Simulation summary

SiHCl3_ad on the NiSi(111) facet terminated by both Ni and Si and already bearing CO at a surface density of 8.6 nm⁻², A = 1.16 nm² by optB88-vdW//rev-vdW-DF2 (remark: the same calculation in rev-vdW-DF2 missed its lab check on clean surfaces; the surface itself rearranges) => adsorption energy E_ads (negative = bound) -0.54 eV, adsorption energy penalty vs. the clean surface (positive = weaker binding) -0.05 eV
CH3C(CH2)CH3 on η2-CuAl(001) with mixed Al/Cu termination (cell axes ordered b < c < a) by r²SCAN+rVV10//rev-vdW-DF2 (remark: the same calculation in rev-vdW-DF2 missed its lab check) => adsorption energy E_ads (negative = bound) -1.10 eV, formation energy ΔEf with respect to gaseous CH4 and H2 2.60 eV
B2H6 adsorbed on bare β-Si3N4(0001), coverage 0.67 per nm², intact by rev-vdW-DF2//r²SCAN+rVV10 (remark: not checked against measurements; the surface is metastable, as it has a lower form; at best metastable, as a reacted form is lower in r2SCAN+rVV10) => adsorption energy (negative if bound) -0.75 eV
CO2 adsorbed on a free monolayer of MoS2, with one top S in 16 missing, coverage 0.72 per nm², intact by HSE06-D3//r²SCAN+rVV10 (remark: not checked against measurements) => adsorption energy (negative if bound) -0.25 eV
Ru(acac)2(CO)2 adsorbed on Ru(10-15) precovered with 5.9 O per nm², 1.69 nm² cell, acac: acetylacetonate by optB88-vdW//rev-vdW-DF2 (remark: the same calculation in rev-vdW-DF2 missed its lab check on clean surfaces; the layer rearranges into a higher form than its reference, and a lower one may exist; the search may have missed a lower arrangement of the layer) => adsorption energy E_ads (negative = bound) -2.15 eV
SiMe3Cl adsorbed on GaAs(100)-(2×2), ending in As dimers with one H each, coverage 0.78 × 10¹⁴ cm⁻², molecular state by ωB97M-V//r²SCAN+rVV10 (remark: not checked against measurements) => adsorption energy (negative if bound) -0.56 eV
WOF4 on tetragonal WSi2(112), Si-terminated, precovered with CH3 (4.8 nm⁻²), A = 1.24 nm² by RPBE//rev-vdW-DF2 (remark: the same calculation in rev-vdW-DF2 missed its lab check on clean surfaces) => adsorption energy E_ads (negative = bound) 0.05 eV
CH3CH2OH adsorbed on Mo(110) precovered with 1.1 PhMe per nm², A = 1.75 nm² by rev-vdW-DF2 (remark: this method missed its lab check on clean surfaces) => adsorption energy E_ads (negative = bound) -0.83 eV
surface-bound CH3F on aluminum-terminated Ni2Al3(10-11) by r²SCAN+rVV10//rev-vdW-DF2 (remark: the same calculation in rev-vdW-DF2 missed its lab check) => adsorption energy E_ads (negative = bound) -0.45 eV, formation energy relative to CH4(g), HF(g) and H2(g) 0.75 eV
Si2H6* on Si-terminated C54-TiSi2(111) with 1.7 preadsorbed C6H6* per nm², A = 1.82 nm² by optB88-vdW//rev-vdW-DF2 (remark: the same calculation in rev-vdW-DF2 missed its lab check on clean surfaces; an adsorbed state may be short-lived; it may split as it lands) => adsorption energy E_ads (negative = bound) -0.69 eV
aniline adsorbed on GaN(10-10), with one NH2 on each top Ga and one H on each top N, coverage 1.01 × 10¹⁴ cm⁻², molecular state by r²SCAN+rVV10 (remark: not checked against measurements) => adsorption energy (negative if bound) -0.73 eV
AlH3 on the Al-terminated (110) surface of D0₂₃ ZrAl3 by rev-vdW-DF2 (remark: this method missed its lab check) => adsorption energy E_ads (negative = bound) -2.19 eV, formation energy with respect to solid Al and gas-phase H2 -0.80 eV
BF3 on the fully Si–Cl terminated Si(111) surface, coverage 0.87 × 10¹⁴ cm⁻², molecular state by ωB97M-V//r²SCAN+rVV10 (remark: not checked against measurements) => adsorption energy (negative if bound) -0.18 eV
Ni(EtCp)2 adsorbed on Al/Ni-terminated NiAl(110) precovered with 21.9 Ni per nm², A = 1.64 nm² by rev-vdW-DF2 (remark: this method missed its lab check on clean surfaces; the program warned about an electronic state) => adsorption energy E_ads (negative = bound) -2.40 eV
Ir(EtCp)(chd) adsorbed on Ir(111) precovered with 5.6 CO per nm², 1.61 nm² cell, chd: 1,3-cyclohexadiene by r²SCAN+rVV10//rev-vdW-DF2 (remark: the same calculation in rev-vdW-DF2 missed its lab check on clean surfaces) => adsorption energy E_ads (negative = bound) -1.55 eV, adsorption energy penalty vs. the clean surface (positive = weaker binding) 0.17 eV
GaEt3 adsorbed on fluorinated bixbyite In2O3(111), with 3.4 bridging F per nm², coverage 0.56 × 10¹⁴ cm⁻², molecular state by r²SCAN+rVV10 (remark: not checked against measurements; at best metastable, as a reacted form is lower in r2SCAN+rVV10) => adsorption energy (negative if bound) -1.43 eV
AlH(CH3)2 adsorbed on the Cp-precovered, Al/Sc-terminated Al3Sc(111) surface (3.0 Cp/nm²), A = 2.03 nm² by RPBE//rev-vdW-DF2 (remark: the same calculation in rev-vdW-DF2 missed its lab check on clean surfaces; the surface itself rearranges; may include a further rebuilding of the surface) => adsorption energy E_ads (negative = bound) -0.30 eV
SiH4 adsorbate on Si-terminated NiSi2(111) bearing 7.8 Cl atoms nm⁻², A = 1.15 nm² by optB88-vdW//rev-vdW-DF2 (remark: the same calculation in rev-vdW-DF2 missed its lab check on clean surfaces) => adsorption energy E_ads (negative = bound) -0.21 eV, adsorption energy penalty vs. the clean surface (positive = weaker binding) 0.05 eV
dicobalt hexacarbonyl tert-butylacetylene adsorbed on bare Si0.5Ge0.5(100), with buckled dimers (p(2×2)), coverage 0.41 × 10¹⁴ cm⁻², molecular state by r²SCAN+rVV10 (remark: this method missed its lab check; partly dissociated, with a bond stretched by over 18%; one random arrangement of the alloy) => adsorption energy (negative if bound) -2.80 eV
SiH(NMe2)3 adsorbed on bare hexagonal La2O3(0001), coverage 0.83 × 10¹⁴ cm⁻², molecular state by r²SCAN+rVV10 (remark: not checked against measurements) => adsorption energy (negative if bound) -1.35 eV
NiCl2 on the Ni-terminated (100) surface of δ-Ni2Si (axes b < a < c) bearing 5.7 I atoms per nm², A = 1.05 nm² by rev-vdW-DF2 (remark: this method missed its lab check on clean surfaces; it may split as it lands) => adsorption energy E_ads (negative = bound) -3.68 eV, adsorption energy penalty vs. the clean surface (positive = weaker binding) 0.21 eV
CH3 adsorbate on a tetragonal MoSi2(112) slab with Si termination and a pre-existing Si adlayer of 16.9 atoms/nm², A = 1.24 nm² by RPBE//rev-vdW-DF2 (remark: the same calculation in rev-vdW-DF2 missed its lab check on clean surfaces; the surface itself rearranges; the layer rearranges into a lower form than its reference; the layer has a lower arrangement that the search missed) => adsorption energy E_ads (negative = bound) -2.63 eV
BCl3 on InP(100)-(2×2) whose top layer is P dimers, each capped by one H, coverage 0.72 × 10¹⁴ cm⁻², molecular state by ωB97M-V//r²SCAN+rVV10 (remark: not checked against measurements) => adsorption energy (negative if bound) -1.19 eV
trisilylamine adsorbed on Ge(100)-(2×1), with one OH and one H on each dimer, and every OH on the same side of the row, coverage 0.78 per nm², intact by RPBE-D3//r²SCAN+rVV10 (remark: not checked against measurements; at best metastable, as a reacted form is lower in r2SCAN+rVV10) => adsorption energy (negative if bound) -0.51 eV
HNMe2 adsorbed on fluorinated monoclinic ZrO2(001), with 7.5 bridging F per nm², coverage 0.93 × 10¹⁴ cm⁻², molecular state by r²SCAN+rVV10 (remark: not checked against measurements) => adsorption energy (negative if bound) -1.69 eV
SiCl4 adsorbate on Si-terminated TaSi2(10-12) bearing 15.7 F atoms nm⁻², A = 1.53 nm² by RPBE//rev-vdW-DF2 (remark: the same calculation in rev-vdW-DF2 missed its lab check on clean surfaces; the surface itself rearranges; the layer rearranges into a lower form than its reference; the layer has a lower arrangement that the search missed; the search may have missed a lower arrangement of the layer; may include a further rebuilding of the surface) => adsorption energy E_ads (negative = bound) 0.13 eV, adsorption energy penalty vs. the clean surface (positive = weaker binding) -0.09 eV
AlH2(Me-amd) adsorbed on Al/Cu-terminated θ-CuAl2(101), Me-amd: N,N'-dimethylacetamidinate by r²SCAN+rVV10//rev-vdW-DF2 (remark: the same calculation in rev-vdW-DF2 missed its lab check) => adsorption energy E_ads (negative = bound) -1.88 eV, formation energy relative to Al(s), CH4(g), NH3(g) and H2(g) 2.88 eV
NF3 adsorbed on a free monolayer of WSe2, coverage 0.66 per nm², intact by r²SCAN+rVV10 (remark: not checked against measurements) => adsorption energy (negative if bound) -0.18 eV